DFT results

crystal & space group & case & functional & remark & formation energy from the elements [eV atom⁻¹] & measured \\
\hline
Sc4SiO8 & C2/m, No. 12 & - & r2SCAN meta-GGA & - & -3.49 & - \\
Hf3ZrS2 & P-3m1, No. 164 & - & DFT-LDA & doubtful: it includes the strain energy of another functional's geometry & -1.22 & - \\
MgTiFe4 & F-43m, No. 216 & - & PET-OMat-S (machine-learned potential) & - & -0.14 & - \\
BaAgZnAs2 & I-4m2, No. 119 & - & MS-B86bl & - & -0.55 & - \\
MgSc2O4 & Imma & - & vdW-DF-cx & doubtful: it includes the strain energy of another functional's geometry & -3.44 & - \\
Be2Si2P3Bi & C2, No. 5 & - & r2SCAN meta-GGA & - & -0.19 & - \\
SrBa2Br5Cl & Cm, No. 8 & - & MS1 & doubtful: it includes the strain energy of another functional's geometry & -2.47 & - \\
Ti4Ru & R-3m, No. 166 & - & PET-OMat-S (machine-learned potential) & - & -0.33 & - \\
RbScZnCl6 & P312 & - & SevenNet-l3i5+D3(BJ) (machine-learned potential) & - & -1.90 & - \\
Mo2RhAl & P4/mmm, No. 123 & - & r2SCAN meta-GGA & - & -0.27 & - \\
VNi2Al3 & P4/mmm, No. 123 & - & PET-OMat-S (machine-learned potential) & - & -0.51 & - \\
corundum-type Ga2O3 & - & - & r2SCAN meta-GGA & - & -2.07 & Ga2O3 (C2/m): formation enthalpy = -1089 kJ/mol (298.15 K) \\
Lu2TeSeH2 & P-6m2, No. 187 & superlattice, 1/1 stacking & r2SCAN meta-GGA & - & -1.37 & - \\
Zr2Zn3Ga & Pmm2, No. 25 & - & r2SCAN+SOC & doubtful: it includes the strain energy of another functional's geometry & -0.46 & - \\
Ba2AgCu2 & R-3m, No. 166 & - & r2SCAN+SOC & - & -0.03 & - \\
CdEr3N & Pm-3m & - & r2SCAN meta-GGA & - & -1.02 & - \\
Ta2Nb2V2AsP5 & Cm, No. 8 & - & vdW-DF3-opt2 & doubtful: it includes the strain energy of another functional's geometry & -0.87 & - \\
Zn3Si & P63/mmc, No. 194 & - & HSE06 hybrid DFT & - & 0.26 & - \\
Ba4Tl3InP4 & Cm, No. 8 & - & optPBE-vdW & - & -0.73 & - \\
Ni2PtAl3 & Cmmm & - & r2SCAN meta-GGA & - & -0.77 & - \\
TiTaNbRu3 & P4mm, No. 99 & - & HSE06 hybrid DFT & doubtful: it includes the strain energy of another functional's geometry & -0.62 & - \\
Ti4ZnAlN2 & P-6m2, No. 187 & - & HSE06 hybrid DFT & - & -1.20 & - \\
LiYPtSn & F-43m, No. 216 & - & vdW-DF-cx & - & -0.94 & - \\
InGa5TlSb7 & R3m, No. 160 & - & r2SCAN meta-GGA & - & -0.16 & - \\
Li2CaMgBr5Cl & P1, No. 1 & - & r2SCAN+D3(BJ) & doubtful: it includes the strain energy of another functional's geometry & -2.10 & - \\
Zr2InAl & P4/mmm, No. 123 & - & PET-MAD-S 1.6 (machine-learned potential) & - & -0.48 & - \\
Mg4CdO5 & I4/m & - & r2SCAN meta-GGA & - & -2.61 & - \\
Pt2PdAu3 & P-3m1, No. 164 & - & DFT (PBEsol) & - & -0.02 & - \\
LaNiZnGe & R3m, No. 160 & - & OFR2 & - & -0.51 & - \\
Sr6Ag3Al2Sn & C2 & - & DFT (PBEsol) & - & -0.28 & - \\
BaPdBi2O6 & R3, No. 146 & - & AM05 & doubtful: it includes the strain energy of another functional's geometry & -1.20 & - \\
AgInC4N4 & P-43m, No. 215 & - & PET-OMat-S (machine-learned potential) & - & 0.39 & - \\